First-principles data

[r2SCAN+rVV10] ordered Sn0.5Ge0.5SiH [P3m1, No. 156]: net magnetic moment μ = 0.00 Bohr magnetons per atom
[HSE06+D3] BrCdNO3 [Pc, No. 7]: net magnetic moment μ = 0.00 Bohr magnetons per atom
[DFT (r2SCAN)] ordered BSe0.25S0.75 [P3m1, No. 156]: net magnetic moment μ = 0.00 Bohr magnetons per atom
[DFT (r2SCAN)] rubidium yttrium sulfide (RbYS2) [R-3m, No. 166]: net magnetic moment μ = 0.00 Bohr magnetons per atom
[r2SCAN+rVV10] LiBCl4 [I-4]: net magnetic moment μ = 0.00 Bohr magnetons per atom
[DFT (PBEsol)] intermetallic PtBe [P4/mmm, No. 123]: net magnetic moment μ = 0.00 Bohr magnetons per atom
[r2SCAN+rVV10] monoclinic wolframite NbO4Sc: net magnetic moment μ = 0.00 Bohr magnetons per atom
[DFT (PBEsol)] LuMgPdIn4 [P4/mmm]: net magnetic moment μ = 0.00 Bohr magnetons per atom
[DFT (r2SCAN)] sodium lithium antimonide (NaLi4Sb) [P6/mmm, No. 191]: net magnetic moment μ = 0.00 Bohr magnetons per atom
[DFT (r2SCAN)] ClPTh [P4/nmm, No. 129]: net magnetic moment μ = 0.00 Bohr magnetons per atom
[DFT (r2SCAN)] strontium iridium nitride (Sr3IrN3) [P63/m, No. 176]: net magnetic moment μ = 0.13 Bohr magnetons per atom
[DFT (r2SCAN)] CaZrF6 [P21/m]: net magnetic moment μ = 0.00 Bohr magnetons per atom